{"formula": "Li6AgZn", "sg": "R-3m", "xc": "PW91", "N(E) within ~0.4 eV of EF [states/eV per atom]": 0.417}
{"formula": "Cd2SeTe", "sg": "R3m", "case": "neutral Se monovacancy, 28-atom cell", "xc": "DFT (PBEsol)", "average outward relaxation of the first-neighbor shell around the defect [Å]": -0.235, "maximum atomic displacement in the host lattice [Å]": 1.209}
{"formula": "TiGeSi", "sg": "Fdd2", "xc": "SevenNet-0 (machine-learned potential)", "ΔEf [eV per atom]": -0.51}
{"formula": "BaSrSi4", "sg": "C2221", "xc": "DFT (PBE)", "ΔEf [eV per atom]": -0.37}
{"formula": "InCr3O4Cl4", "sg": "Fmm2", "case": "sheet, 1 layer", "xc": "rev-vdW-DF2", "harmonic mean of the directional hole effective masses [m₀]": 0.835, "maximum local spin moment [Bohr magnetons]": 2.850}
{"formula": "Si2GeC", "sg": "P-4m2", "xc": "PET-OMat-S (machine-learned potential)", "modulus of rigidity (Hill average) [GPa]": 51.94, "Hill-averaged Young's modulus [GPa]": 135.2, "Voigt-Reuss-Hill Poisson ratio ν_VRH": 0.302, "polycrystalline P-wave velocity [km/s]": 6.931, "isotropic aggregate VS [km/s]": 3.693, "Debye temperature from elastic wave velocities [K]": 494.3}
{"formula": "Zr3C2", "sg": "R3m", "xc": "DFT (PBEsol)", "ΔEf [eV per atom]": -0.79}
{"formula": "In2B4N3P3", "sg": "Cm", "xc": "DFT (PBEsol)", "N(E) within ~0.4 eV of EF [states/eV per atom]": 0.173}
{"formula": "HfZrNb2O8", "sg": "I-42m", "xc": "RPBE", "calculated energy band gap [eV]": 0.00}
{"formula": "CsAgCl2 (001)", "sg": "Cmcm", "case": "5.8 Å film", "xc": "RPBE+D3(BJ)", "remark": "doubtful: it includes the strain energy of another functional's geometry", "surface formation energy [J/m2]": 0.43}
{"formula": "NbWB2", "sg": "Amm2", "case": "(010) surface, 9.6 Å film", "xc": "DFT (PBEsol)", "N(E) within ~0.2 eV of EF [states/eV per atom]": 0.562}
{"formula": "tetragonal tungsten disilicide (001)", "case": "11.7 Å film", "xc": "DFT (PBE)", "work function Φ [eV]": 4.47, "experiment": "WSi2 (I4/mmm): work function 4.7 eV (300 K)"}